{"formula": "cubic platinum dialuminide", "sg": "Fm-3m", "case": "H bound to the Pt vacancy", "xc": "r2SCAN meta-GGA", "remark": "not checked against measurements", "log10 of the vacancy concentration per host atom required to trap 50% of the H at 100 °C": -9.4, "log10 of the vacancy concentration per host atom required to trap 50% of the H at 400 °C": -5.4, "log10 of the vacancy concentration per host atom required to trap 50% of the H at 800 °C": -3.6}
{"formula": "gaseous SnFBr3", "case": "name: tribromofluorotin", "xc": "binary-encounter-Bethe (BEB) theory on Hartree-Fock orbitals with an ωB97M-V threshold", "remark": "not checked against measurements", "Maxwellian electron-impact ionization rate coefficient at Te = 2 eV [m³/s]": 2.5e-16, "Maxwellian electron-impact ionization rate coefficient at Te = 3 eV [m³/s]": 2.6e-15, "Maxwellian electron-impact ionization rate coefficient at Te = 5 eV [m³/s]": 1.9e-14, "Maxwellian electron-impact ionization rate coefficient at Te = 10 eV [m³/s]": 1e-13}
{"formula": "Si(100)-2×1 fully terminated by H–Si–Si–H dimers", "case": "reaction Si-H* + TaCl5 → Si-TaCl4* + HCl (ligand exchange on a hydrogen-ended surface), calculated in a cell of 1.18 square nanometers", "xc": "r2SCAN+rVV10", "remark": "so low a frequency is only rough", "lower bound on the imaginary frequency of the transition state [cm⁻¹]": 196}
{"formula": "Ga-doped 3C-SiC (F-43m) with 3.12% of the Si sites substituted (1.5×10²¹ cm⁻³)", "case": "periodic dopants in charge state q = 0, undoped lattice parameters from r2SCAN, w/o SOC", "xc": "TASK on r2SCAN geometries", "remark": "the same calculation in HSE06 missed its lab check", "optical effective mass m*_opt (undoped host, rigid bands, same hole concentration) [m_0]": 0.675, "unscreened plasma energy of the undoped host in the rigid-band approximation at the same hole concentration [eV]": 1.76}
{"formula": "monoclinic hafnium oxide", "sg": "P2_1/c", "case": "strontium-for-hafnium substitution, spin state with total moment 1 μB for defect charge +1 and 0 μB for defect charge 0, metastable form of the defect at charge 0", "xc": "DD-r2SCAN", "remark": "such values missed their lab check", "ħω_eff, charge state q = +1, along the +1/0 configuration coordinate [meV]": 31, "Franck–Condon relaxation energy in charge state 0 after a vertical transition from charge state +1 [eV]": 1.50, "dimensionless Huang–Rhys coupling constant S for the defect relaxing in charge state 0 from its charge +1 geometry": 40, "ħω_eff, charge state q = 0, along the +1/0 configuration coordinate [meV]": 33, "emission linewidth at 0 K for electron capture by the +1 charge state [eV]": 0.60}
{"formula": "BN", "sg": "F-43m", "case": "interstitial N, charge -1, D2d symmetry, local vibrational mode: the 2nd highest of 2, degenerate", "xc": "HSE06 at r2SCAN's lattice", "harmonic frequency ω [cm⁻¹]": 1527}
{"formula": "atomic O adsorbed on α-cristobalite SiO2(101) with 4.9 Si-H per nm²", "case": "coverage of 0.61 nm⁻²", "xc": "HSE06-D3//r2SCAN+rVV10", "remark": "not checked against measurements; at best metastable, as a reacted form is lower in r2SCAN+rVV10; a bond of the surface opens", "E_slab+ads − E_slab − E_ads,free [eV]": -1.04, "Ead referenced to 0.5 O2 [eV]": 1.67}
{"formula": "cubic nickel", "sg": "Fm-3m", "case": "S adatom on the (111) surface, stepped (557) surface, no reconstruction, close-packed A steps separated by 12.0 Å terraces, S adsorbed every 7.3 Å along the step in a threefold hcp site formed by 2 edge and 1 terrace Ni atoms", "xc": "DFT (PBEsol)", "Δz above the unrelaxed step-edge atoms [Å]": 1.50, "Δx from the unrelaxed step edge (+x towards the lower terrace) [Å]": -0.62, "shortest S-Ni interatomic distance [Å]": 2.10}
{"formula": "a shorted capacitor of polar (Pca21) ZrO2 (001) between B-ended ZrB2(0001) electrodes", "case": "8 cation planes thick, AlB2-type ZrB2 strained to fit the film, abrupt single-domain model, polarization counted from cubic fluorite, planes counted from the interface that the polarization points away from", "xc": "r2SCAN+rVV10", "remark": "not checked against measurements", "average cation Bader charge in cation layer 1 [e]": 2.54, "average cation Bader charge in cation layer 2 [e]": 2.68, "average cation Bader charge in cation layer 3 [e]": 2.68, "average cation Bader charge in cation layer 4 [e]": 2.68, "average cation Bader charge in cation layer 5 [e]": 2.68, "average cation Bader charge in cation layer 6 [e]": 2.68}
{"formula": "Fe(PF3)⁻ + PF3 channel of dissociative attachment to Fe(PF3)2 in the gas phase", "xc": "PBE0-D3(BJ)//ωB97X-D3(BJ)", "remark": "not checked against measurements", "thermochemical reaction threshold ΔE(0 K) [eV]": 0.12}
{"formula": "gaseous Cu(OH)(Me-amd)⁺", "case": "triplet, cation of: (N,N'-dimethylacetamidinato)(hydroxo)copper", "xc": "PBE0-D3(BJ)//ωB97X-D3(BJ)", "remark": "the singlet is spin-contaminated, so the true gap is probably about twice this; a ground state's spin is unsure", "singlet energy relative to the triplet (without ZPE) [eV]": 0.08}
{"formula": "neutral Ni atom interacting with a neutral Se atom in vacuum", "case": "spin-polarized (unrestricted), lowest state found", "xc": "scalar-relativistic r2SCAN", "net unpaired electron count at an internuclear distance of 0.25 Å": 0.00, "net unpaired electron count at an internuclear distance of 0.3 Å": 0.00, "net unpaired electron count at an internuclear distance of 0.35 Å": 2, "net unpaired electron count at an internuclear distance of 0.4 Å": 2, "net unpaired electron count at an internuclear distance of 0.45 Å": 4, "net unpaired electron count at an internuclear distance of 0.5 Å": 0.00}
{"formula": "reaction Ir(cod)(Cp)* + O* → Ir(cod)* + cyclo[CH(O)CHCHCHCH]* on Ir(211)", "case": "cod: 1,5-cyclooctadiene", "xc": "harmonic transition-state theory on optB88-vdW//rev-vdW-DF2", "remark": "the same calculation in rev-vdW-DF2 missed its lab check on barriers; the path may rise further; a much lower path may exist; only an estimate, as no saddle converged", "log10 of the site-normalized forward rate constant in s⁻¹ at unit coverages, 200 °C": -4.7, "log10 of the site-normalized forward rate constant in s⁻¹ at unit coverages, 300 °C": -1.7, "log10 of the site-normalized forward rate constant in s⁻¹ at unit coverages, 400 °C": 0.4, "log10 of the site-normalized backward rate constant in s⁻¹ at unit coverages, 300 °C": -24.0}
{"formula": "amorphous Si:H at 10 at.% H concentration (cell composition H12Si108)", "case": "reaction Si-Si + H2 → Si-H + H-Si of one molecule with one Si-Si bond, at one 2.37 Å bond picked for a low transition state, with the attacked Si bonded to 4 Si, and the leaving Si to 4 Si at angles of 84°, 121° and 131° to the bond, in the product", "xc": "r2SCAN+rVV10", "remark": "a learned potential made the glass", "separation between the attacked Si and the departing Si [Å]": 3.13, "d(Si–H) between the attacked atom and the attacking atom from the molecule [Å]": 1.50, "attacking hydrogen–transferred hydrogen separation [Å]": 1.99, "Si···H distance (leaving atom to transferred atom) [Å]": 1.48}
{"formula": "amorphous In-Zn-O with In:Zn = 1:2", "case": "O atom (bonded to 3 In and 1 Zn; 2.74 Å from the defect) at an O vacancy (charge +2; the missing O was bonded to 3 In and 2 Zn; nearest metals Zn at 2.2 Å, In at 2.4 Å, In at 2.4 Å, Zn at 2.4 Å and In at 2.6 Å)", "xc": "r2SCAN meta-GGA", "remark": "not checked against measurements; a learned potential made the glass; without the cell's charged background, about 0.2 eV higher per unit of positive charge; with the core hole its sign may differ", "initial-state ΔBE(O 1s) vs. the O mean in the defect-free film [eV]": 0.17, "initial-state O 1s core-level binding energy shift relative to the same atom in the defect-free structure [eV]": 0.47}
{"formula": "P21/c Hf0.5Zr0.5O2 with 6.25% of the cations replaced by Ga, charge-balanced by O vacancies at 1.56% site concentration", "case": "polar-phase (111) in-plane lattice, ε∥ = +3%, this phase in its lowest-energy epitaxial orientation, single quasirandom Hf15Zr15Ga2O63 supercell", "xc": "r2SCAN meta-GGA", "remark": "not checked against measurements", "εr^S (static, mean)": 21.2, "out-of-plane static permittivity at fixed strain, long axis about 55° and twofold axis about 55° from the film normal, with the normal inside the obtuse monoclinic angle": 20.4, "mean high-frequency relative permittivity": 4.76, "smallest principal component of the clamped static dielectric tensor": 18.0, "intermediate principal static dielectric constant at constant strain": 20.7, "highest principal component of the static clamped-strain permittivity": 25.1}